Computed values

Q: What does scalar-relativistic LDA give for a free pair of neutral gallium and niobium atoms (lowest state found, E(AB) − E(A) − E(B)) (remark: not checked against measurements)?
A: The interaction potential at an internuclear distance of 2.2 Å is -2.175 eV and the interaction potential at an internuclear distance of 2.4 Å is -2.716 eV.

Task: estimate the harmonic transition-state theory on RPBE//rev-vdW-DF2 result for the reaction SiBr2I2* → SiBrI2* + Br* on Si-terminated hexagonal MoSi2(10-11) (remark: the surface itself rearranges).
Answer: log10 of the reverse reaction rate per site in s⁻¹ at unit coverages and 300 °C 0.6 and log10 of the reactive uptake coefficient per gas-surface collision at T = 300 °C -14.6

Q: What does r2SCAN with HSE06 band edges give for a substitutional Au impurity at the Zn site in indium gallium zinc oxide [No. 160] (remark: this method missed its lab check on levels)?
A: The E_ZPL (hole capture, initial charge 0) is 2.04 eV, the reorganisation energy λ for hole capture by a centre of charge 0 is 0.97 eV, the average vibrational quantum for hole capture by a center of charge 0 is 48 meV, the lower-bound Huang-Rhys factor for capture of a hole by the defect with charge 0 is 20.2, the ΔEb (classical, nonradiative hole capture, q = 0) is 0.30 eV and the emission FWHM at 300 K for hole capture in charge state 0 is 0.59 eV.

Q: What does RPBE give for a lone W adatom on the Ta-alloyed Ru(0001) surface, with Ta in 25% of top-layer sites (remark: not checked against measurements; the added element's arrangement is assumed)?
A: The hopping barrier along the easiest diffusion direction is 1.583 eV.

Q: What does r²SCAN give for an In atom (bonded to 6 O; to 5 O without the defect; 3.60 Å from the defect) at an O vacancy (charge +2; the missing O was bonded to 2 In, 1 Ga and 1 Zn; nearest metals Ga at 2.3 Å, In at 2.3 Å, In at 2.5 Å, Zn at 2.7 Å and In at 3.6 Å) in amorphous In-Ga-Zn oxide (In:Ga:Zn = 4:1:1) (remark: not checked against measurements; a learned potential made the glass; includes a lasting rearrangement of the glass; without the cell's charged background, about 0.2 eV higher per unit of positive charge; with the core hole its sign may differ)?
A: The initial-state contribution to the In 1s binding energy shift from the average over In atoms in the defect-free film is -0.18 eV and the initial-state ΔBE(In 1s) vs. the same atom without the defect is -0.25 eV.

Q: What does rev-vdW-DF2 give for epitaxial Zn strained to the in-plane lattice of Cu(110) (remark: the same calculation in r2SCAN+rVV10 missed its lab check on wetting)?
A: The formation energy per atom of monolayer 1 relative to the unstrained bulk metal (negative = wetting) is -0.49 eV, the formation energy per atom of monolayer 2 relative to the unstrained bulk metal is -0.02 eV, the formation energy per atom of monolayer 3 relative to the unstrained bulk metal is -0.04 eV, the γ(1 ML/substrate) − γ(bare substrate), with μ_metal = E_bulk is -0.85 J m⁻², the binding energy per atom of the first monolayer relative to free atoms (positive = bound) is 1.59 eV and the energy per atom to bury the first monolayer beneath the top substrate layer is 0.24 eV.

Task: estimate the r2SCAN+rVV10 result for the removal of one surface atom as SiF4(g) on α-cristobalite SiO2(101) surface carrying 4.9 fluorine atoms per nm² on which 0.6 oxygen atoms per nm² have then been exchanged for 2 F apiece (surface unit cell of 1.63 nm²) (remark: not checked against measurements; an upper bound).
Answer: lowest removal energy found among the sites, with any ligands supplied by the surface 5.17 eV

Q: What does r2SCAN+rVV10 on rev-vdW-DF2 geometries give for an ordered monolayer of the phosphonic acid C12H11O3P (R-PO(OH)2 → RPO3H* + ½ H2, R = biphenyl-4-yl) on bare Cu(100) (4.51 molecules per nm², 2 per cell) (remark: not checked against measurements)?
A: The energy of reaction per attached molecule starting from the unfunctionalised substrate and the gas (negative if downhill) is -2.69 eV and the bare-substrate work function is 4.65 eV.

Q: What does ωB97M-V//ωB97X-D3(BJ) give for the gas-phase dissociative ionization e⁻ + InMe2(iBu) → InMe(iBu)⁺ + CH3 + 2 e⁻ (remark: not checked against measurements)?
A: The thermodynamic energy threshold E_thr at 0 K is 8.30 eV.

Q: What does r2SCAN+rVV10//rev-vdW-DF2 give for the reaction Ni(dmap)* → Ni(CH3N(CH2)CH2CH(CH3)O)* + H* on Ni(111) (dmap: 1-dimethylamino-2-propoxide) (remark: the same calculation in rev-vdW-DF2 missed its lab check)?
A: The reaction barrier measured from the adsorbed reactant is 1.27 eV.

Task: estimate the r2SCAN molecular dynamics result for one impact of a neutral 25 eV Cl atom on bare monoclinic HfO2(-111) (incident along the normal, on a line that passes 0.80 Å from O 1.2 Å below the top and 1.59 Å from Hf 1.2 Å below the top, slab at 0 K, depths below the host's highest atom, negative above it) (remark: one trajectory, not a mean).
Answer: depth of the impinging particle after 0.8 fs of simulation time -2.91 angstrom, depth of the impinging particle after 6.1 fs of simulation time -2.28 angstrom, depth of the impinging particle after 11.5 fs of simulation time -1.65 angstrom, depth of the impinging particle after 16.8 fs of simulation time -1.02 angstrom, depth of the impinging particle after 22.3 fs of simulation time -0.39 angstrom and depth of the impinging particle after 28.8 fs of simulation time 0.22 angstrom

Task: estimate the r²SCAN result for a free-standing 1.12 nm thick (111) film of ruthenium aluminide [No. 221] (13 atomic planes, Al termination on each side, ordered H adsorption on the top surface at 6.5 atoms nm⁻², [10-1] transport at 300 K, from projections onto atom-centered spheres).
Answer: proportion of the total ballistic conductance G_bal in the hydrogen adlayer 0.2 %, fraction of the ballistic conductance carried by layer 1 from the top (Al) 1.4 %, fraction of the ballistic conductance carried by layer 2 from the top (Ru) 16.9 %, fraction of the ballistic conductance carried by layer 3 from the top (Al) 0.7 %, fraction of the ballistic conductance carried by layer 4 from the top (Ru) 15.6 % and fraction of the ballistic conductance carried by layer 5 from the top (Al) 0.3 %

Task: estimate the PBEsol result for polar orthorhombic (Pca21) ZrO2 with Mg on 3.12% of the cation sites and compensating vacancies on 1.56% of the O sites ((111) film at +1% biaxial strain, one quasi-random Zr31MgO63 cell, single domain, axis 1 the long one and 3 along the polarization as counted from fluorite) (remark: not checked against measurements).
Answer: elastic modulus C44 72 GPa, elastic modulus C55 67 GPa and elastic modulus C66 102 GPa

Task: estimate the PBE0-D3(BJ)//ωB97X-D3(BJ) result for the gas-phase ligand exchange InCl3 + Si2H6 → InHCl2 + SiH3SiH2Cl (remark: not checked against measurements).
Answer: heat of reaction ΔH at 298 K 1.8 kJ/mol

Q: What does r2SCAN ΔSCF on r2SCAN+rVV10 geometries give for an I atom (bonded to Si) of intact adsorbed SiH2I2 on bare CoSi2(111), ending in a Si-Co-Si trilayer (coverage 0.91 per nm²) (remark: not checked against measurements; at best metastable, as a reacted form is lower)?
A: The I 3d5/2 binding energy plus the adsorbate-free surface's work function minus the 3d5/2 binding energy of I bonded to Si in gaseous SiH2I2 is -0.98 eV, the I 3d5/2 XPS shift due to initial-state effects, relative to Si-bound I in SiH2I2 vapor, after adding the work function of the surface without adsorbate is 1.01 eV and the I 3d5/2 BE shift due to final-state effects, referenced to I bound to Si in SiH2I2 vapor (WF of the adsorbate-free surface added to the BE) is -1.99 eV.

Task: estimate the r²SCAN result for H interstitial in amorphous In-Zn-O (In:Zn = 1:2) (q = -1, d(H–Zn) = 1.60 Å, 1.69 Å, d_min(H···O) = 2.73 Å) (remark: a learned potential made the glass; this method's wavenumbers just missed their lab check).
Answer: top harmonic frequency among the H vibrations 1585 1/cm and H Bader charge -0.38 e

Task: estimate the rev-vdW-DF2 result for the bond scission of adsorbed CH2C(C)O that gives CHC(C)O* and H* on molybdenum (111) (remark: not checked against measurements).
Answer: reaction energy E_rxn, non-interacting separate adsorbates -0.11 eV

Task: estimate the r2SCAN+rVV10 result for the reaction Mg (adatom) + In (top layer) → Mg (top layer) + In (adatom) (an adatom's exchange into the top layer) on adsorbate-free InN(10-10) (surface cell area 1.61 nm²) (remark: not checked against measurements).
Answer: reaction energy, E(products) − E(reactants) -0.83 eV and ΔE to the best-site product found -1.18 eV

Q: What does r²SCAN give for an O atom (bonded to 3 In and 1 Zn; 3.19 Å from the defect) at an O vacancy holding two H (charge 0; as two H on metals; the missing O was bonded to 1 In, 1 Ga and 1 Zn; nearest metals Zn at 1.9 Å, Ga at 1.9 Å, In at 2.3 Å, Zn at 3.4 Å and Zn at 3.5 Å) in In-Ga-Zn oxide (amorphous, 5:1:6 metal atomic ratio) (remark: such values missed their lab check; a learned potential made the glass)?
A: The nuclear quadrupole coupling constant C_Q of ¹⁷O is 2.08 MHz and the asymmetry parameter of the nuclear quadrupole interaction is 0.64.

Q: What does a collision-limit estimate on r2SCAN-D4//PBE0-D3(BJ) give for the gas-phase reaction PCl2(NEtMe) → PCl2 + NEtMe (remark: not checked against measurements)?
A: The log10 of the upper-bound first-order rate constant (s⁻¹) in the high-pressure limit at 200 °C is -10.2, the log10 of the upper-bound first-order rate constant (s⁻¹) in the high-pressure limit at 300 °C is -5.0 and the log10 of the upper-bound first-order rate constant (s⁻¹) in the high-pressure limit at 400 °C is -1.3.

Task: estimate the scalar-relativistic r2SCAN result for a free pair of neutral chlorine and lanthanum atoms (spin-polarized (unrestricted), lowest state found).
Answer: ⟨S²⟩ at 2 Å 2.00 and ⟨S²⟩ at 2.2 Å 2.00

Task: estimate the PBEsol result for the Σ13 (510)[001] symmetric tilt grain boundary in rock-salt TiN (remark: not checked against measurements).
Answer: W_sep (work of separation) 1.43 J m⁻²

Task: estimate the PBEsol on HSE06 geometries result for F in an interstitial position next to a substitutional Ge impurity at the In site in c-indium oxide (charge +1, spin 1/2, on the In site with 6 O at a mean 2.18 Å, about C1 symmetry, nucleus: Ge with 6 O at 1.86 to 2.00 Å, part of the defect, 1.89 Å from the atom with the most spin) (remark: a lower, rearranged state exists).
Answer: ⁷³Ge quadrupolar coupling constant 20.2 MHz and site spin magnetisation (Voronoi-cell integration) -0.008 electrons

Q: What does transition-state theory on PBE0-D3(BJ) give for the gas-phase reaction Mg(EtCp)2 + H2O → Mg(EtCp)(OH) + EtCpH (remark: not checked against measurements; the saddle lies below the separated products; the barrier from the reactants' complex may be much higher)?
A: The log10(k_obs/s⁻¹) under pseudo-first-order conditions, 100 Pa co-reactant, 200 °C is 1.1, the log10(k_obs/s⁻¹) under pseudo-first-order conditions, 100 Pa co-reactant, 300 °C is 1.4 and the log10(k_obs/s⁻¹) under pseudo-first-order conditions, 100 Pa co-reactant, 400 °C is 1.6.